formula; system; functional; remark; ¹¹⁵In NQCC (C_Q) [MHz]
amorphous InGaZnO₄ (a-InGaZnO₄); "In atom (bonded to 4 O; to 5 O without the defect; 2.80 Å from the defect) at an O vacancy holding one H (charge +1; as H on metal; the missing O was bonded to 2 In, 1 Ga and 1 Zn; nearest metals Ga at 1.7 Å, In at 2.4 Å, Zn at 2.6 Å, In at 2.8 Å and Zn at 3.2 Å)"; LAK on r2SCAN geometries; "such values missed their lab check, which had only other elements; a learned potential made the glass"; -112